formula & symmetry & system & theory & volume [Å³ per atom] \\
\hline
orthorhombic ordered InP$_{0.25}$As$_{0.75}$ & Amm2 & - & GFN1-xTB (tight binding) & 28 \\
orthorhombic Ta$_{3}$TiO$_{8}$ & Immm & under an applied pressure of 20 GPa & GGA-PBEsol & 11 \\
monoclinic Zr$_{2}$Ti$_{2}$Si$_{3}$Ge & Pm & under biaxial strain of -1.2% in the (100) plane & DFT-LDA & 16 \\
orthorhombic ScB$_{7}$N$_{8}$ & Amm2 & - & GFN1-xTB (tight binding) & 9 \\
SiSn & I-4m2 & at 2 GPa & r²SCAN & 21 \\
hexagonal MoSSe & P6$_{3}$mc & uniaxial strain ∥ [1$\bar{1}$00]: +1.6% & PET-OMat-S+D3(BJ) (machine-learned potential) & 19 \\
monoclinic ordered Mg$_{0.5}$Zn$_{0.5}$O & Cm & uniaxial strain ∥ [010]: +3% & PET-MAD-S 1.6 (machine-learned potential) & 12 \\
cubic V$_{3}$Al & Pm$\bar{3}$n & - & r²SCAN & 14 \\
hexagonal NaSnP & P6$_{3}$mc & under biaxial strain of +3% in the (10$\bar{1}$0) plane & r²SCAN & 27 \\
monoclinic La$_{4}$O$_{4}$SSe & P2/m & - & RPBE & 21 \\
monoclinic YGaAlN$_{3}$ & Cm & - & GGA-PBE & 13 \\
trigonal Mo$_{3}$VS$_{4}$Se$_{4}$ & P3m1 & under biaxial strain of -0.5% in the (0001) plane & PBE+D3(BJ) & 18 \\